r²SCAN+rVV10 run on Al(SCN)Cl2 (space group Pm, #6) finished: static dielectric constant = 6.0
PBEsol, for the best-conducting or the mean polarisation run on Li2Cd2Zn (space group R-3m), wavelength: 250, thickness: 10 finished: energy of the lowest plasmon for the best-conducting or the mean polarisation = 9.43 eV